Task: estimate the RPBE result for tin at the coincidence-lattice interface of iridium (111) with the oxygen-terminated (0001) face of α-quartz SiO2 (0.83 nm² of interface per solute atom, surface cell ratio 13:4, relative rotation 13.9°, residual SiO2 strain -0.4% / -0.4%) (remark: not checked against measurements; an idealized interface, with no sites tried inside the SiO2; the partner has distorted).
Answer: segregation energy at the most stable site, relative to a substitutional site in bulk Ir (negative = favorable segregation) -2.03 eV